With r2SCAN + one-dimensional multiphonon theory with HSE06 coupling, we obtain for a Tc-on-Si substitution in β-Si3N4 (spin-polarized, total moment 1 μB at charge state -2 and 0 μB at charge state -3, not the lowest-energy structure but a metastable one at charge state -2) (remark: one charge is never the lowest (negative U); from an extrapolated curve; other routes probably dominate; such values missed their lab check badly, and real capture can be far faster) a direct multiphonon capture cross-section at 300 K (hole capture at charge -3) of 1.3e-22 cm².
Calculations on the reaction Ni(iPr-dad)2* → Ni(iPr-dad)* + iPr-dad* on Al/Ni-terminated NiAl(110) precovered with 1.8 CH3CH(CH2)CH3 per nm² (1.64 nm² cell, iPr-dad: 1,4-diisopropyl-1,4-diazabutadiene) with harmonic transition-state theory on optB88-vdW//rev-vdW-DF2 (remark: the same calculation in rev-vdW-DF2 missed its lab check on clean surfaces' barriers; any barrier to entering the layer is left out; DFT didn't follow the whole path; may be too fast, as any rise to the separated fragments isn't counted) yield a log10 of the reaction probability per collision from the gas (300 °C, if the layer doesn't block it) of -2.5.
With r2SCAN meta-GGA, we obtain for a Cr-on-La substitution in A-type La2O3 (total magnetic moment 5 μB for q = -2 and 4 μB for q = -3) (remark: one charge is never the lowest (negative U); the spin is unsure; it has rearranged away from the named sites; from an extrapolated curve; such values missed their lab check) a relaxation energy (charge -3, from the geometry of charge -2) of 0.97 eV.
With ωB97M-V/SMD//B3LYP-D4, we obtain for the aqueous cleavage of the Si-Si bond of SiH(OH)-Si on an edge of a ten-atom cage cut from silicon and capped with H, as on a (100) face (a cluster model of silicon) by water (helped by H3PO4) (3 further explicit waters, etchant at 1 mol/L, associative path) (remark: this method missed its lab check; in ωB97M-V/SMD it lies below a neighboring minimum, so is no barrier from that side) a Gibbs energy of the first transition state relative to the separated reactants (Si-O forms and 2 H transfers, 25 °C) of 85.6 kJ/mol.
Calculations on the recoil ejection of Ti from the surface of initially bare TiN(100), then modified (N replaced by O: 11.2 per nm²) (kick along the outward normal to the Ti atom, which has 5 Ti-O bonds to the surface and lies 0.88 Å below the highest atom, 0.71 nm² cell at 0 K) with r2SCAN molecular dynamics (remark: not checked against measurements; the free atom's calculated spin isn't the real one's; from the kinematics of one elastic head-on hit from behind, so not a sputtering threshold) yield a minimum He ion energy to give the threshold recoil of 20.4 eV, a minimum Ne ion energy to give the threshold recoil of 6.95 eV, a minimum Ar ion energy to give the threshold recoil of 5.85 eV, a minimum Kr ion energy to give the threshold recoil of 6.27 eV, a minimum Xe ion energy to give the threshold recoil of 7.41 eV and a minimum electron energy to give the threshold recoil of 114 keV.
Calculations on Pd on Zr's site in monoclinic ZrO2 in P21/c (charge +2, spin 1, about C1 symmetry, nucleus: O with 3 Zr at 2.17 to 2.25 Å, 2.61 Å from the atom with the most spin) with HSE06 hybrid DFT (remark: a lower, rearranged state exists) yield a principal ¹⁷O hyperfine value (smallest in size) of 37.2 MHz, a principal ¹⁷O hyperfine value (middle in size) of 37.8 MHz, a principal ¹⁷O hyperfine value (largest in size) of -148 MHz and a core-polarization part of the isotropic ¹⁷O hyperfine coupling of 52.9 MHz.
With HSE06 on r2SCAN+rVV10 geometries, we obtain for rock salt Al0.75Sc0.25N with Mg on 4.17% of the cation sites and Zr on 4.17% of the cation sites (stress-free, one quasi-random Al32Sc12Zr2Mg2N48 cell) (remark: not checked against measurements) a highest filled level relative to the wurtzite phase's (aligned at the anions) of 0.93 eV and a lowest empty level relative to the wurtzite phase's (aligned at the anions) of -0.55 eV.
With ωB97M-V without VV10//ωB97X-D3(BJ), we obtain for gaseous W(C2Me2)(CO)5 (name: (2-butyne)pentacarbonyltungsten) a dipole moment of 3.68 D.
With harmonic transition-state theory on RPBE//rev-vdW-DF2, we obtain for the reaction Ru(C2H5)Cp(CO)2* → Ru(C2H5)(CO)2* + (Cp)* on Ru(0001) precovered with 5.0 C2H5 per nm² (slab cell with a surface area of 1.59 nm²) (remark: the layer rearranges into a higher form than its reference, and a lower one may exist; the search may have missed a lower arrangement of the layer; only an estimate, as no saddle converged; may be too fast, as any rise to the separated fragments isn't counted; the reactant is unbound in this method, so this means little) a log10 of the forward rate constant in s⁻¹ (200 °C) of 6.7, a log10 of the forward rate constant in s⁻¹ (300 °C) of 8.4 and a log10 of the forward rate constant in s⁻¹ (400 °C) of 9.6.
Calculations on a pair made of a La-on-Zr substitution and a F-on-O substitution in HfZrO4 in Pc, No. 7 (polar orthorhombic phase, Hf and Zr in alternate (001) planes, charge -1, spin 1/2, on the O site with 1 Hf and 2 Zr at a mean 2.11 Å, about C1 symmetry, nucleus: Zr with 6 O at 2.11 to 2.42 Å and 1 F at 2.17 Å, with the most spin) with HSE06 hybrid DFT (remark: not checked against measurements; this charge is never the stable one) yield a quadrupole coupling eQVzz/h of ⁹¹Zr of 21.9 MHz and a field-gradient asymmetry η of 0.14.
Calculations on a pair made of Sb at a substitutional site and S at a substitutional site in Si-I (charge 0, spin 1/2, about C3v symmetry, nucleus: Si with 1 S at 2.31 Å and 3 Si at 2.33 to 2.35 Å, with the most spin, mean of 3 alike) with r2SCAN on HSE06 geometries (remark: the cell is far too small for this state; the isotropic part lacks core polarization) yield an isotropic ²⁹Si hyperfine coupling a of -33.6 MHz and an axial ²⁹Si hyperfine coupling b (A∥ = a + 2b) of -9.46 MHz.
With DD-PBE0 on HSE06 geometries, we obtain for a Ta-on-Si substitution in 4H-SiC in P63mc, No. 186 (4H polytype, charge 0, spin 1/2, on the quasi-cubic site of Si, about C1 symmetry, nucleus: Si with 4 C at 1.87 to 1.91 Å, 2.99 Å from the atom with the most spin) (remark: not fully relaxed; rough, as it's sensitive to the k-mesh; the isotropic part lacks core polarization) an isotropic ²⁹Si hyperfine coupling a of -32.5 MHz and an axial ²⁹Si hyperfine coupling b (A∥ = a + 2b) of -0.90 MHz.
Calculations on a free-standing ZrO2 slab (parent phase: monoclinic P21/c, orientation: (111), cation layers: 6) (unpassivated, 1 Ti on Zr sites per 49 Å² surface cell, dopants in the subsurface cation layer) with one-shot HSE06 on r2SCAN+rVV10 orbitals and geometries (remark: not checked against measurements; the k-mesh can miss a band edge) yield an ionisation energy (face near the dopants) of 7.86 eV, an ionisation energy (far face) of 7.73 eV, an electron affinity (face near the dopants) of 2.74 eV, an electron affinity (far face) of 2.61 eV and a calculated band gap (counting any surface states) of 5.12 eV.
With optB86b-vdW on r2SCAN geometries, we obtain for vacancy-mediated W diffusion in hexagonal HfB2 in P6/mmm, No. 191 (Hf sublattice, paired with V_Hf, rich limits at the elemental references or the onset of spontaneous vacancy formation, other compounds not considered) (remark: the same calculation in r2SCAN missed its lab check; may not be converged with the cell's size; a lower path may be missing; diffusion in real samples may be far faster) an activation energy of diffusion with equilibrium vacancies (Hf-rich) of 11.09 eV and an activation energy of diffusion with equilibrium vacancies (B-rich) of 7.96 eV.
Calculations on the reaction Ir(EtCp)(cod)* → Ir(cod)* + (EtCp)* on Ir(111) precovered with 3.7 CO per nm² (1.61 nm² cell, cod: 1,5-cyclooctadiene) with harmonic transition-state theory on optB88-vdW//rev-vdW-DF2 (remark: the same calculation in rev-vdW-DF2 missed its lab check on clean surfaces' barriers; the barrier may be too high, as the path starts above the reactants' lowest state; DFT didn't follow the whole path; may be too fast, as any rise to the separated fragments isn't counted) yield a log10 of the forward rate constant in s⁻¹ (200 °C) of 1.0, a log10 of the forward rate constant in s⁻¹ (300 °C) of 3.1 and a log10 of the forward rate constant in s⁻¹ (400 °C) of 4.6.
With r2SCAN meta-GGA, we obtain for polar orthorhombic (Pca21) Hf0.5Zr0.5O2 with Mg on 6.25% of the cation sites and compensating vacancies on 3.12% of the O sites (0% biaxially strained (111) film, disorder represented by a single Hf15Zr15Mg2O62 SQS, concerted polarization flip, polar and spacer layers exchanging roles) (remark: the same calculation in r2SCAN+rVV10 missed its lab check; real films switch at far lower fields) an intrinsic coercive field from the path's steepest slope (forward) of 9.6 MV/cm and an intrinsic coercive field from the path's steepest slope (backward) of 4.8 MV/cm.
Calculations on Li on Zn's site in ZnInGaO4 in R3m (ordered model, charge -1, no free-carrier scattering, 1e20 defects/cm³) with HSE06 (partly with r2SCAN force constants) + T-matrix and Boltzmann transport (remark: the same calculation in r2SCAN missed its lab check on dopants that give free carriers; the defect's scattering is probably a little low; the real, disordered material conducts heat much less well) yield a lattice thermal conductivity at 300 K (along c) of 16.8 W/(m K).
Calculations on a single Co adatom on monolayer h-BN under 1.5% of biaxial tension with transition-state theory on r2SCAN+rVV10 (remark: this method missed its lab check on barriers; only a scale, as the barrier is under 3 kT) yield a rate per path of hopping in the easiest direction (400 °C) of 2.9e+11 s⁻¹.
Calculations on an O atom (bonded to 1 In and 2 Ga at 1.83 to 2.13 Å) in a-InGaZnO (In:Ga:Zn = 1:4:1) (defect-free quenched configuration #5) with HSE06 on r2SCAN geometries (remark: such values missed their lab check; a learned potential made the glass) yield a quadrupole coupling C_Q of ¹⁷O of 6.66 MHz.
With ωB97M-V/SMD//B3LYP-D4, we obtain for the aqueous cleavage of the Sn-O bond of Sn(CH3)(OH)2-OSn(OH)2CH3 (a cluster model of a tin-oxo resist) by H3PO4 (3 further explicit waters, etchant at 1 mol/L, a path on which the metal first binds the new group) (remark: this method missed its lab check; the change with temperature is unreliable; a deeper minimum may come first, from which it would be higher; rough, as its top isn't a saddle; the metal has fewer neighbors than in many solids, so may react far more easily than its film; the metal may hold too few waters; ωB97M-V's barriers on metals are below measured ones; forms with a further bridge, which can be much lower, were left out) a Gibbs energy barrier at 80 °C (largest rise from the reactants or any minimum reached first) of 25.9 kJ/mol, a log10 of the Eyring rate per bond in s⁻¹ (80 °C, 1 mol/L of etchant) of 9.0, a Gibbs energy barrier at 160 °C (largest rise from the reactants or any minimum reached first) of 25.7 kJ/mol and a log10 of the Eyring rate per bond in s⁻¹ (160 °C, 1 mol/L of etchant) of 9.9.
With PBEsol on HSE06 geometries, we obtain for a pair made of a vacant O site and an Y-on-Hf substitution in ferroelectric orthorhombic HfO2 (charge 0, spin 1/2, on the O site with 3 Hf at a mean 2.10 Å, about C1 symmetry, nucleus: Hf with 7 O at 2.04 to 2.26 Å, 3.51 Å from the atom with the most spin) (remark: hardly checked against measurements for such a metal; the electron may be partly the host's own; the orbital term is left out, and may be large; the isotropic part lacks core polarization) an isotropic ¹⁷⁷Hf hyperfine coupling a of 23.2 MHz and an axial ¹⁷⁷Hf hyperfine coupling b (A∥ = a + 2b) of 0.61 MHz.
With rev-vdW-DF2, we obtain for CH4* → CH3* + H* on Si-terminated NbSi2(10-12) with 15.6 Si/nm² preadsorbed (slab cell with a surface area of 1.53 nm²) (remark: this method missed its lab check on clean surfaces' barriers; an adsorbed state may be short-lived; the layer has a lower arrangement that the search missed; the layer is metastable) an activation barrier from the adsorbed reactant of 1.94 eV.
Calculations on a pair made of a Mg-on-Si substitution and a Mg-on-Si substitution in α-quartz SiO2 in P3221, No. 154 (charge -1, spin 1/2, about C1 symmetry, nucleus: O with 1 O at 1.32 Å and 1 Si at 1.70 Å, 1.32 Å from the atom with the most spin) with DD-PBE0 on HSE06 geometries yield an isotropic ¹⁷O hyperfine coupling a of -36.9 MHz, an axial ¹⁷O hyperfine coupling b (A∥ = a + 2b) of -47.1 MHz, a quadrupole coupling eQVzz/h of ¹⁷O of -14.3 MHz and a net spin on the atom (in its Voronoi cell) of 0.235 electrons.
Calculations on Be in an interstitial position in orthorhombic TiSi in Pnma, No. 62 with optB86b-vdW on r2SCAN geometries (remark: not checked against measurements) yield a solution energy (against bulk Be) of 1.91 eV.
With optB86b-vdW, we obtain for a bilayer of boron phosphide on WSSe (Se-W-S from the bottom) in AbA Bc stacking (stacking sequence read from the bottom up, capital letters denote anions, lattice-matched by strain) (remark: not checked against measurements) an electrostatic potential step (vacuum above minus below) of -558.4 mV, an interlayer shear mode of rigid layers of 28.5 cm-1 and an interlayer breathing mode of rigid layers of 56.8 cm-1.
Calculations on RuO4 adsorbed on Ru/Si-terminated CsCl-type RuSi(110) precovered with 7.2 CH3 per nm² (slab cell with a surface area of 0.97 nm²) with r2SCAN+rVV10//rev-vdW-DF2 (remark: the same calculation in rev-vdW-DF2 missed its lab check on clean surfaces; the surface itself rearranges; an adsorbed state may be short-lived) yield an adsorption energy (negative if bound) of -5.17 eV and a change in adsorption energy from the clean surface (positive if weaker) of 0.27 eV.
With r2SCAN meta-GGA, we obtain for a Zn atom (bonded to 4 O; 3.94 Å from the defect) at an O vacancy with one H 3.6 Å away (charge -1; as H on metal; the missing O was bonded to 1 In, 2 Ga and 1 Zn; the metals nearest to the vacant site are Ga at 1.3 Å, In at 1.7 Å, Zn at 2.7 Å, Ga at 3.1 Å and Zn at 3.3 Å) in a-InGaZnO (In:Ga:Zn = 2:1:3) (remark: such values missed their lab check; a learned potential made the glass; metals trap two of the electrons, and in HSE06 such forms are almost never as stable as charge +1) a quadrupole coupling C_Q of ⁶⁷Zn of 24.8 MHz and a field-gradient asymmetry η of 0.53.
With ωB97X-D3(BJ), we obtain for the transition state of the gas-phase ligand metathesis of B(CH2CH3)(CH3)2 with Zn(C2H5)2 yielding B(CH2CH3)2(CH3) and Zn(C2H5)(CH3) (step 2 of 2 along the singlet reaction coordinate) a B-C distance (bond that the reaction breaks) of 2.18 Å, a B-C Mayer bond order (bond that the reaction breaks) of 0.36, a Zn-C distance (bond that the reaction breaks) of 2.53 Å, a Zn-C Mayer bond order (bond that the reaction breaks) of 0.09, a B-C distance (bond that the reaction forms) of 1.63 Å and a B-C Mayer bond order (bond that the reaction forms) of 1.03.
Calculations on the TS of the protolysis GaClF2(g) + HCl(g) → GaCl2F(g) + HF(g) (S = 0 pathway) with ωB97X-D3(BJ) yield a Ga-F distance (breaking bond) of 1.86 Å, a Ga-F Mayer bond order (breaking bond) of 0.69, a H-Cl distance (breaking bond) of 1.44 Å, a H-Cl Mayer bond order (breaking bond) of 0.66, a Ga-Cl distance (forming bond) of 2.38 Å and a Ga-Cl Mayer bond order (forming bond) of 0.56.
Calculations on As on N's site next to Sc on Ga's site in wurtzite GaN in P63mc (charge +2, spin 1, about Cs symmetry, nucleus: Sc with 4 N at 2.04 to 2.26 Å, 1 As at 2.52 Å and 3 Ga at 2.73 Å, part of the defect, 2.52 Å from the atom with the most spin) with r2SCAN on HSE06 geometries (remark: not checked against measurements) yield a quadrupole coupling eQVzz/h of ⁴⁵Sc of -16.2 MHz.
With RPBE//rev-vdW-DF2, we obtain for MoBr4 on CO-precovered Mo(110) (10.7 CO/nm²) (slab cell with a surface area of 1.12 nm²) (remark: the same calculation in rev-vdW-DF2 missed its lab check on clean surfaces; it may split as it lands; a ligand has nearly left the adsorbed molecule) an adsorption energy (negative if bound) of 0.73 eV.
With r2SCAN meta-GGA, we obtain for cubic RhAl in Pm-3m, No. 221 (under uniaxial tension along [110], all other stress components relaxed) (remark: past the first instability in r2SCAN) a volume change (at 10% tensile strain) of 5.7 %, a volume change (at 12.5% tensile strain) of 7.4 %, a volume change (at 15% tensile strain) of 9.1 %, a volume change (at 17.5% tensile strain) of 10.9 %, a volume change (at 20% tensile strain) of 12.7 % and a volume change (at 22.5% tensile strain) of 14.5 %.